Computed values

crystal, symmetry, functional, result
TlSbPBr, R3m, PBEsol, C33 44.93 GPa; C44 25.52 GPa
InGaSe2, P-3m1, LDA, C33 34.91 GPa; C44 7.87 GPa; ν (Hill average) 0.272
InAgNi, #156, PBEsol, C33 189.1 GPa; C44 27.23 GPa; ν (Hill average) 0.409; longitudinal sound speed in the polycrystalline material 4.021 km s⁻¹; S-wave velocity of the polycrystalline material 1.579 km s⁻¹; Debye temperature (elastic) 212.9 K
Ti5NbN6, P-3m1, PBE, C33 484.7 GPa; C44 206.4 GPa; ν (Hill average) 0.235
Al2V3TiC2, #156, PBEsol, C33 324.9 GPa; C44 147.0 GPa; ν (Hill average) 0.193; longitudinal sound speed in the polycrystalline material 8.592 km s⁻¹; S-wave velocity of the polycrystalline material 5.299 km s⁻¹; Debye temperature (elastic) 757.9 K
Al2NP, R3m, PBE, C33 268.8 GPa; C44 52.65 GPa
MoW2Ta2, #107, PBE, C33 416.8 GPa; C44 94.32 GPa; ν (Hill average) 0.320; longitudinal sound speed in the polycrystalline material 4.909 km s⁻¹; S-wave velocity of the polycrystalline material 2.528 km s⁻¹; Debye temperature (elastic) 329.4 K
Ca2F3Cl, R3m, PBE, C33 54.33 GPa; C44 17.54 GPa
ordered Mg0.8Zn0.2O, #87, PBEsol, C33 288.9 GPa; C44 131.9 GPa; ν (Hill average) 0.222; longitudinal sound speed in the polycrystalline material 8.605 km s⁻¹; S-wave velocity of the polycrystalline material 5.143 km s⁻¹; Debye temperature (elastic) 802.6 K
Al4In4ScY3N12, #156, PBEsol, C33 391.3 GPa; C44 94.85 GPa; maximum phonon frequency at Γ (simulation cell) 644.0 1/cm; mixing enthalpy with respect to P3m1 ScInAlN3 and P3m1 YInAlN3 6.578 meV/atom; ν (Hill average) 0.286; longitudinal sound speed in the polycrystalline material 7.165 km s⁻¹
Li4Mg3Cd, R-3m, LDA, C33 74.98 GPa; C44 16.34 GPa; ν (Hill average) 0.251
InGaS3, #148, PBEsol, C33 133.8 GPa; C44 21.60 GPa; maximum phonon frequency at Γ (simulation cell) 348.6 1/cm; ν (Hill average) 0.351; longitudinal sound speed in the polycrystalline material 5.152 km s⁻¹; S-wave velocity of the polycrystalline material 2.468 km s⁻¹